crystal, symmetry, system, functional, E_vac − E_F [eV]
Au₄NiY₅, P4/mmm, "(101) facet, 6.9 Å thick", AM05, 2.64